At the r2SCAN with HSE06 band edges level, a HfNi$_{2}$Ga contact to c-BN (110) (remark: this method failed its lab check) shows an electron barrier of 2.88 eV and a hole barrier of 2.90 eV.
According to r2SCAN with HSE06 band edges, a MoIr contact to GaN (000-1) (remark: this method failed its lab check) has an electron barrier of 0.61 eV and a hole barrier of 2.54 eV.
According to HSE, Se in place of Si at the interface of C54-TiSi2(311) on Si(111) (1.3×10¹⁴ per cm²) (remark: an idealized interface; the same calculation in r2SCAN failed its lab check) has an electron barrier of 0.40 eV and a hole barrier of 0.75 eV.
At the r2SCAN+rVV10 with HSE06 band edges level, a NiAl (110)/BaSrTi$_{2}$O$_{6}$ (100) [perovskite (110)] stack (remark: this method failed a lab check: a barrier's change between two metals on one substrate) shows an electron barrier of 0.08 eV and a hole barrier of 3.22 eV.